Simulation summary

Crystal, Case, Functional, Remark, Shortest edge of the pseudocubic cell [Å], Middle edge of the pseudocubic cell [Å], Longest edge of the pseudocubic cell [Å]
Ba-doped polar orthorhombic Hf0.5Zr0.5O2 (Pca2₁) with Ba on 3.12% of cation sites and charge-compensating vacancies on 1.56% of O sites, "coherent with the (111) plane of the polar phase at +2% biaxial strain, in its own most stable orientation, one SQS supercell (Zr16Hf15BaO63)", PBEsol, not checked against measurements, 5.081, 5.113, 5.307